Computed values

- amorphous Al2O3 with fluorine, reconstructed, recoil ejection of AlF from the surface, AlF kicked as a unit along the outward surface normal, shared ligands included, bound by 3 Al-O and 1 F-Al bonds, Al 2.74 Å below the topmost atom, 1.11 nm² supercell, T = 0 K: r²SCAN (remark: a learned potential made the glass) ⟨d(Al-O)⟩ to the surface before the kick 1.76 angstrom, bond length d_F–Al to the substrate before the impulse 1.93 angstrom, initial Al-F bond length within the group 1.82 angstrom, total QTAIM charge of the group prior to recoil 1.60 e, Bader charge on the kicked Al atom before the kick 2.49 e, average Bader charge on the bonded Al neighbours prior to recoil 2.53 e